Simulation summary

| crystal | space group | system | functional | remark | result |
|---|---|---|---|---|---|
| interstitial O near the interface of amorphous HfO2 on amorphous Al2O3 | - | 1.5 Å into the amorphous Al2O3 from interface 1, bonded to 2 O at charge +2, bonded to 2 Al + 1 Hf at charge -2, Fermi level at the VBM of amorphous HfO2, against O2 molecules | hybrid DFT (HSE06) | one site in one model; not converged with the cell's size; not checked against measurements | formation energy (charge -1) 3.08 eV; formation energy (charge -2) 4.34 eV |
| tetragonal (P42/nmc) ZrO2 with Mg on 3.12% of the cation sites, compensating vacancies on 1.56% of the O sites and uncompensated vacancies on 1.56% of the O sites | - | stress-free, one quasi-random Zr31MgO62 cell | DFT (r2SCAN) | not checked against measurements | mean optical permittivity 5.22 |
| diamond (C) | - | Al<sub>C</sub>–H<sub>i</sub> complex, net spin moment: 0 μB for charge 0, 1 μB for charge -1 | DFT (r2SCAN) | the pair isn't bound at some charges; such values missed their lab check | relaxation energy (charge 0, from the geometry of charge -1) 1.63 eV |
| amorphous ternary oxide containing indium and gallium in a mole ratio of 1 to 2 | - | O atom (bonded to 2 In and 1 Ga; 3.02 Å from the defect) at an O vacancy holding one H (charge +1; as H on metal; the missing O was bonded to 3 Ga; nearest metals Ga at 1.9 Å, Ga at 1.9 Å, Ga at 2.6 Å, In at 3.2 Å and Ga at 3.3 Å) | LAK on r2SCAN geometries | such values missed their lab check; a learned potential made the glass | quadrupole coupling C_Q of ¹⁷O 5.23 MHz |
| Pca2_1 Hf<sub>0.5</sub>Zr<sub>0.5</sub>O<sub>2</sub> (001) slab in vacuum (6 cation layers) | - | polar axis c, Hf and Zr in alternate planes, 1×2 cell, with 2 × (OH⁻ added on the positive face and H⁺ added on the negative face), doped with 1 La for Hf and 1 F for O per 53 Å² cell, dopants in the outermost cation layer at the polarization's negative face | r2SCAN+rVV10 | not checked against measurements | mean change on doping in the bond vectors of cation layer 1 (counted from the polarization's positive face) 0.00 Å; mean change on doping in the bond vectors of cation layer 2 (counted from the polarization's positive face) 0.01 Å; mean change on doping in the bond vectors of cation layer 3 (counted from the polarization's positive face) 0.02 Å; mean change on doping in the bond vectors of cation layer 4 (counted from the polarization's positive face) 0.05 Å; mean change on doping in the bond vectors of cation layer 5 (counted from the polarization's positive face) 0.17 Å; mean change on doping in the bond vectors of cation layer 6 (counted from the polarization's positive face) 0.33 Å |
| Si | Fd-3m | substitutional W on the Si site at the 90° Shockley partial dislocation, Burgers vector 1/6⟨112⟩, line along ⟨110⟩, glide plane (111), core structure: glide set, with the double-period reconstruction, one defect per 15.4 Å of line | DFT (r2SCAN) | - | distance from W to its nearest atom (at the core, charge -1) 2.33 Å; Löwdin charge of W (at the core, charge -1) 0.27 e; Hirshfeld moment of W (at the core, charge -1) 0.67 μB; distance of its best site from the core's centre (charge -1) 0.3 Å; excess Voronoi volume of its best site in the clean core (charge -1) 2.3 % |
| Cu2Al3 | P-3m1 | free-standing 0.56 nm diameter [2-1-10] nanowire, 7 atoms per repeat, as Al4Cu3, 300 K, current along the wire | PBEsol on rescaled r2SCAN geometries | not checked against measurements | ballistic conductance (Fermi level shifted by -0.2 eV) 2.07 G₀; ballistic conductance (Fermi level shifted by -0.1 eV) 2.29 G₀; ballistic conductance (Fermi level shifted by +0.1 eV) 1.46 G₀; ballistic conductance (Fermi level shifted by +0.2 eV) 2.41 G₀ |
| Y-doped polar orthorhombic HfO<sub>2</sub> (Pca2₁) with Y on 12.5% of cation sites and charge-compensating vacancies on 3.12% of O sites | - | (111) film with ε<sub>xx</sub> = ε<sub>yy</sub> = 0% in the film plane, one Hf<sub>28</sub>Y<sub>4</sub>O<sub>62</sub> SQS supercell, homogeneous reversal via space group Pbcm, O atoms traversing the cation planes | DFT (PBEsol) | the same calculation in r2SCAN+rVV10 missed its lab check; real films switch at far lower fields | intrinsic coercive field from the path's steepest slope (forward) 25.1 MV/cm; intrinsic coercive field from the path's steepest slope (backward) 30.6 MV/cm |
| interstitial H in amorphous In-Si-Zn oxide (In:Si:Zn = 3:1:2) | - | mean over O sites bonded to 2 In + 1 Zn | DFT (r2SCAN) | a learned potential made the glass; not checked against measurements | energy relative to the average O site (charge +1) -0.45 eV |
| monoclinic HfO2 | P21/c | Ca on Hf's site next to interstitial H, charge 0, spin 1/2, about C1 symmetry, nucleus: O with 3 Hf at 2.10 to 2.15 Å and 1 O at 2.31 Å, 2.31 Å from the atom with the most spin | PBEsol on HSE06 geometries | this charge is never the stable one | isotropic ¹⁷O hyperfine coupling a -33.8 MHz; axial ¹⁷O hyperfine coupling b (A∥ = a + 2b) -50.6 MHz; quadrupole coupling eQVzz/h of ¹⁷O -4.90 MHz; net spin on the atom (in its Voronoi cell) 0.326 electrons |
| amorphous ternary oxide containing gallium and zinc in a mole ratio of 1 to 1 | - | Zn atom (bonded to 5 O; to 4 O without the defect; 3.97 Å from the defect) at an O vacancy (charge +2; the missing O was bonded to 2 Ga and 1 Zn; nearest metals Ga at 2.0 Å, Ga at 2.1 Å, Zn at 2.5 Å, Ga at 3.3 Å and Ga at 3.4 Å) | DFT (r2SCAN) | not checked against measurements; a learned potential made the glass; without the cell's charged background, about 0.2 eV higher per unit of positive charge; with the core hole its sign may differ | initial-state Zn 1s binding-energy shift (relative to its element's mean in the defect-free film) -0.47 eV; initial-state Zn 1s binding-energy shift (relative to the same atom without the defect) -0.05 eV |
| In-Ga-Zn oxide (amorphous, 2:3:1 metal atomic ratio) | - | O atom (bonded to 2 In and 1 Zn at 1.90 to 2.23 Å), quenched, defect-free, sample ID 5 | r2SCAN with semicore states | such values missed their lab check; a learned potential made the glass; the sign means little, as η is near 1 | quadrupole coupling C_Q of ¹⁷O 0.89 MHz |
| Si<sub>2</sub>Cl<sub>6</sub> decomposition (Si<sub>2</sub>Cl<sub>6</sub>* → 2 SiCl<sub>3</sub>*) on Si-terminated NiSi<sub>2</sub>(111) predosed with 5.2 CO per nm² | - | supercell area of 1.15 nm² | RPBE//rev-vdW-DF2 | only an estimate, as no saddle converged; the reactant is unbound in this method, so this means little | activation barrier from the adsorbed reactant 1.79 eV |
| In<sub>2</sub>O<sub>3</sub>(111) (bixbyite, clean surface) | - | F atom (bonded to 2 In of the surface) of reacted HF (split into F (on In) and H (on O)), at a coverage of 0.56/nm² | HSE06 ΔSCF on r2SCAN+rVV10 geometries | not checked against measurements; other products may be lower | core-level F 1s binding-energy shift (relative to F bonded to H in gaseous HF) -5.70 eV |
| interstitial hydrogen near the interface between amorphous La<sub>2</sub>O<sub>3</sub> and the underlying amorphous SiO<sub>2</sub> | - | inside the amorphous La<sub>2</sub>O<sub>3</sub> film, 5.5 Å off interface 1, +2 state bonded to 1 lanthanum and 1 oxygen, -1 state bonded to 4 lanthanum | hybrid DFT (HSE06) | one site in one model; the glass itself may hold the carrier; includes a wider rearrangement of the stack; not converged with the cell's size; its depth differs with its charge; this method missed its lab check; includes rebonding | vertical level above valence band of amorphous La2O3 (charge +2 to +1) 2.87 eV; relaxation energy after the vertical transition (charge +2 to +1) 2.62 eV; mass-weighted displacement ΔQ between the charge states (+2/+1) 29.3 amu^½ Å |
| N-adatom-decorated AlN(0001)-(2×2) covered with H apart from the reacting site | - | reaction OH* + H* → H2O(g) (recombinative desorption) at an adatom and the nearest rest atom (N-H and Al-OH), 1.00 nm² supercell | r2SCAN+rVV10 | the saddle may be that of another motion | zero-point correction to the activation barrier 0.03 eV |
| m-ZrO<sub>2</sub> | - | Cl<sub>O</sub>–Y<sub>Zr</sub> complex, charge +1, spin 1/2, on the O site with 3 Zr at a mean 2.09 Å, about C1 symmetry, nucleus: Zr with 7 O at 2.04 to 2.28 Å, 2.21 Å from the atom with the most spin | PBEsol on HSE06 geometries | this charge is never the stable one; the isotropic part lacks core polarization | axial ⁹¹Zr hyperfine coupling b (A∥ = a + 2b) 0.34 MHz |
| the second intermediate in the aqueous cleavage of the Hf-O bond of Hf(OH)F2-OHf(OH)3 (a cluster model of HfO2) by H2O2 (keeping its O-O bond) | - | 3 further explicit waters, etchant at 1 mol/L, a path on which the metal first binds the new group; at this point: with the bond whole and a new group other than water on the metal | ωB97M-V/SMD//B3LYP-D4 | - | Hf-O Wiberg bond order (bond to the leaving group) 0.46; intrinsic atomic orbital charge on the central Hf 1.77 e; intrinsic atomic orbital charge on the leaving O -0.82 e |
| CuAl2 | I4/mcm | randomly placed Zn atoms on Al sites, 11.9 per 100 lattice sites, or 18% of the Al sites | r2SCAN on PBEsol geometries | - | density of states at the Fermi level 0.35 states/(eV atom) |
| AlRh | Pm-3m | Ta<sub>Rh</sub> | RPBE on r2SCAN geometries | - | magnetic moment of Ta 0 μB |
| S adatoms on the stepped Rh(211) surface | - | 1.4 S/nm², most stable site | r2SCAN+rVV10 on rescaled rev-vdW-DF2 geometries | the same calculation in rev-vdW-DF2 missed its lab check on pure metals; the slab may have a lower magnetic state | adsorption energy (S taken from gaseous H2S minus H2, negative if exothermic) -2.78 eV |
| amorphous phosphosilicate with a 1:8 phosphorus-to-silicon atom ratio (represented by Si<sub>32</sub>P<sub>4</sub>O<sub>74</sub>) | - | reaction P-O + CH3OH → P-OCH3 + H-O of one molecule with one P-O bond, single site picked for low TS energy, d(P–O) = 1.58 Å, attacked P coordination 4 O, leaving O coordination 1 P + 1 Si, ∠P–O–Si = 137° | rev-vdW-DF2 on r2SCAN+rVV10 geometries | the same calculation in r2SCAN+rVV10 missed its lab check on reaction energies; the glass is a bond-switching model | reaction energy (from the free gas and the empty glass, negative if favourable) -0.17 eV |
| MoO<sub>2</sub>(acac)2 on Mo(321) with 16.2 B/nm² preadsorbed | - | 1.67 nm² cell, acac: acetylacetonate | rev-vdW-DF2 | this method missed its lab check on clean surfaces | adsorption energy (negative if bound) -4.17 eV |
| substitutional titanium on an tantalum site in a-Ir<sub>45</sub>Ta<sub>55</sub> | - | averaged over the different sites | PBEsol on r2SCAN geometries | not checked against measurements; a learned potential made the glass; only 2 sites gave a value; sites were chosen for an easy hop of the host's atom | binding energy to a neighbouring Ta vacancy (positive if they attract) -0.06 eV; barrier to hop into a neighbouring Ta vacancy 0.25 eV |
| Si<sub>0.5</sub>Ge<sub>0.5</sub>(100) with mixed Si-OH/Ge-H dimer termination, on alternate sides of the row | - | etch step (*GeH)(*Si)2Si(OH) + HF(g) → (*Si)2SiF(OH) + *GeH2 (HF breaking the Si-Ge dimer bond), before the step the site Si has bonds of 1.66 (to O), 2.35 and 2.37 (to Si) and 2.47 Å (to Ge), 1.22 nm² slab cell | r2SCAN+rVV10 | one random arrangement of the alloy | zero-point correction to the activation barrier (from the adsorbed state) -0.09 eV; zero-point correction to the transition-state energy (relative to the separated reactants) -0.01 eV; zero-point correction to the adsorption energy before reaction 0.08 eV; zero-point correction to the reaction energy (from the separated reactants to the product) 0.03 eV |
| rock-salt PbSe | - | Fe<sub>Pb</sub> | r2SCAN+rVV10 | - | Bader charge of the Fe atom (defect charge +1) 1.12 e; Bader charge of the Fe atom (defect charge 0) 0.99 e |
| SrTiO3 | Pm-3m | cleavage on the (110) plane, cubic perovskite structure, a cut that shares one atomic plane's atoms between the two sides, with O outermost on both sides | DFT (r2SCAN) | in r2SCAN the structure is unstable, or nearly so, even before it's strained; this cut was chosen for its relaxed work, and a flat one may break fewer bonds | density of broken bonds 37.1 per nm² |
| clean Cu(110) | - | ordered monolayer of the carboxylic acid C5H10O2 (R-COOH → RCOO* + ½ H2, R = butyl), molecules packed at 5.58 per nm², 1 to a cell | r2SCAN+rVV10 on rev-vdW-DF2 geometries | not checked against measurements; a thicker slab binds a little more weakly | reaction energy per molecule (from the uncoated surface and the gas, negative if favourable) -1.67 eV |
| In-Ga-Zn oxide (amorphous, 3:1:2 metal atomic ratio) | - | Ga atom (with a share of the trapped electrons; neighbours O at 1.88, 1.88, 2.08 and 2.14 Å; nearest metal In at 2.71 Å; 1.79 Å from the defect) at an O vacancy with one H 2.3 Å away (charge -1; as H on metal; the missing O was bonded to 3 In and 1 Ga; the metals nearest to the vacant site are Ga at 1.8 Å, In at 2.1 Å, In at 2.3 Å, In at 2.7 Å and Zn at 3.0 Å) | DFT (r2SCAN) | not checked against measurements; a learned potential made the glass; the structure isn't a minimum in HSE06; it may ionize in a larger cell; metals trap two of the electrons, and in HSE06 such forms are almost never as stable as charge +1; without the cell's charged background, about 0.2 eV higher per unit of positive charge; with the core hole its sign may differ | initial-state Ga 1s binding-energy shift (relative to its element's mean in the defect-free film) -0.02 eV; initial-state Ga 1s binding-energy shift (relative to the same atom without the defect) 0.01 eV |
| amorphous ternary oxide containing gallium and zinc in a mole ratio of 1 to 5 | - | O atom (bonded to 1 Ga and 3 Zn; 3.71 Å from the defect) at an O vacancy with one H 2.3 Å away (charge -1; as H on metal; the missing O was bonded to 1 Ga and 3 Zn; the metals nearest to the vacant site are Zn at 1.3 Å, Ga at 1.5 Å, Zn at 2.0 Å, Zn at 2.4 Å and Zn at 3.5 Å) | HSE06 on r2SCAN geometries | such values missed their lab check; a learned potential made the glass; metals trap two of the electrons, and in HSE06 such forms are almost never as stable as charge +1; the sign means little, as η is near 1 | quadrupole coupling C_Q of ¹⁷O -2.18 MHz |
| O<sub>3</sub> on GaN(10-10) with every top Ga capped by one NH<sub>2</sub> and every top N capped by one H | - | coverage 1.01 per nm², reacted: split into NOH2 (with NH2 from the surface, unbound) and O2 (on Ga), 1 O-O bond opened | RPBE-D3//r2SCAN+rVV10 | not checked against measurements; other products may be lower | reactive adsorption energy from the gas (negative if exothermic) -1.32 eV |
| transition state of the gas-phase ligand metathesis of Rh(CH<sub>2</sub>CHCH<sub>2</sub>)<sub>3</sub> with TiCl<sub>4</sub> yielding Rh(CH<sub>2</sub>CHCH<sub>2</sub>)<sub>2</sub>Cl and Ti(CH<sub>2</sub>CHCH<sub>2</sub>)Cl<sub>3</sub> | - | spin multiplicity 1, reaction step 1/2 | ωB97X-D3(BJ) | - | Rh-C distance (bond that the reaction breaks) 2.31 Å; Rh-C Mayer bond order (bond that the reaction breaks) 0.90; Ti-Cl distance (bond that the reaction breaks) 2.28 Å; Ti-Cl Mayer bond order (bond that the reaction breaks) 0.95; Rh-Cl distance (bond that the reaction forms) 3.15 Å; Rh-Cl Mayer bond order (bond that the reaction forms) 0.12 |